Within r²SCAN, an O atom (bonded to 1 In, 1 Ga and 2 Zn; 2.76 Å from the defect) at an O vacancy holding one H (charge -1; as H on metal; the missing O was bonded to 2 In, 1 Ga and 1 Zn; nearest metals In at 2.0 Å, In at 2.2 Å, Zn at 2.5 Å, Ga at 3.0 Å and Zn at 3.1 Å) in a-In–Ga–Zn–O with cation ratio In:Ga:Zn = 2:1:3 (remark: not checked against measurements; a learned potential made the glass; metals trap two of the electrons, and in HSE06 such forms are almost never as stable as charge +1; without the cell's charged background, about 0.2 eV higher per unit of positive charge; with the core hole its sign may differ) is found to have an O 1s binding energy shift in the initial-state approximation, relative to the O mean in the pristine film of 0.18 eV and an initial-state O 1s core-level shift (CLS) from the same atom's binding energy in the pristine structure of 0.07 eV.
Within TASK, the oxygen vacancy near the interface between Al$_{2}$O$_{3}$ and In-terminated InAs(001) (0.4 Å into the amorphous Al2O3 from interface 1, the upper cation-terminated (001) face of InAs against Al2O3) (remark: one site in one model; includes a wider rearrangement of the stack; a lower structure may be missing; the same calculation in HSE06 missed its lab check) is found to have a trap energy E$_{T}$ − E$_{V}$ for the +2/0 transition, with respect to the InAs valence band of 0.42 eV.
Within ωB97M-V/SMD//B3LYP-D4, the aqueous cleavage of the Si-Si bond of SiHF-Si on an edge of a ten-atom cage cut from silicon and capped with H, as on a (100) face (a cluster model of silicon) by F⁻ with NH4⁺ (3 further explicit waters, etchant at 1 mol/L, its parts already together, an alternative to the lowest path found, associative path) (remark: this method missed its lab check; rough, as a constrained structure stands in for a saddle) is found to have a Δ‡G at 25 °C (greatest increase from the reactants or any preceding local minimum) of 60.3 kJ mol⁻¹.
Al/Mo co-doped tetragonal Hf$_{0.5}$Zr$_{0.5}$O$_{2}$ (P42/nmc) with 12.5% Al and 6.25% Mo on the cation sites (cell and ions relaxed to zero stress, single Hf$_{13}$Zr$_{13}$Al$_{4}$Mo$_{2}$O$_{64}$ SQS cell) was studied in HSE (remark: not checked against measurements; the tetragonal cell is distorted, and is tetragonal only on average), where its shortest edge length of the pseudo-cubic unit cell equals 5.025 Å, its b$_{pc}$ (a$_{pc}$ ≤ b$_{pc}$ ≤ c$_{pc}$) equals 5.045 Å and its largest of the three pseudocubic cell lengths equals 5.234 Å.
The Ge$_{Zr}$-Sc$_{Zr}$ associate in baddeleyite (zirconium oxide) (charge -1, atom: Sc with 7 O at 2.03 to 2.67 Å, part of the defect) was studied in PBEsol ΔSCF on r²SCAN geometries (remark: such values missed their lab check, which had only other elements), where its ΔE$_{B}$(Sc 2p) relative to Sc_Zr (q = -1) equals 0.00 eV.
A surface O atom (bonded to 3 Al, and to S of the adsorbate; 0.1 Å below the adsorbate-free surface's top heavy atom) beside adsorbed atomic S on bare α-Al2O3(0001) (coverage 0.73 per nm²) was studied in r²SCAN ΔSCF on r²SCAN+rVV10 geometries (remark: its lab check passed, but had no case like this), where its BE(O 1s) relative to E$_{vac}$ of the surface prior to adsorption (single-line experimental calibration) equals 537.23 eV, its O 1s CLS relative to the substrate component equals 1.89 eV, its initial-state O 1s chemical shift referenced to the substrate signal equals 1.95 eV and its final-state contribution to the O 1s core-level shift relative to the substrate peak equals -0.06 eV.
An O atom (neighbours Ga at 1.84 Å (which has 4 O), Zn at 1.87 Å (3 O), Zn at 1.94 Å (4 O); 2.41 Å from the defect) at an O vacancy (charge +2; the missing O was bonded to 1 Ga and 3 Zn; nearest metals Zn at 2.1 Å, Zn at 2.2 Å, Zn at 2.3 Å, Ga at 2.4 Å and Zn at 3.5 Å) in amorphous oxide of Ga and Zn in the atomic ratio 1:5 was studied in r²SCAN with half a core hole (remark: such values missed their lab check; a learned potential made the glass; includes a lasting rearrangement of the glass), where its change in oxygen K-edge X-ray absorption onset energy from that of the same atom without the defect equals -0.32 eV and its E$_{centroid}$(with defect) − E$_{centroid}$(without defect) for the same atom's O K-edge absorption equals 0.04 eV.
Within r²SCAN on HSE06 geometries, Sc on Hf's site next to interstitial H in monoclinic HfO2 (P21/c) (charge +1, spin 1/2, about C1 symmetry, nucleus: Sc with 7 O at 2.10 to 2.27 Å and 1 H at 2.27 Å, part of the defect, 2.27 Å from the atom with the most spin) is found to have a ∫(ρ↑ − ρ↓) dV over the atom's Voronoi cell of -0.010 electrons.